Calculated properties

formula	symmetry	case	theory	remark	binding energy of interstitial argon to the vacancy excluding ZPE (positive for attraction) [eV]	Ar–vacancy binding energy (relative to interstitial Ar, positive for attraction, with r2SCAN ZPE correction) [eV]
TiN	Fm-3m	Ar trapped at a vacancy of N, Ar next to 6 Ti and 12 N	r2SCAN+rVV10 on rescaled r2SCAN geometries	not checked against measurements; the small cell strains the interstitial, raising its energy	6.75	6.75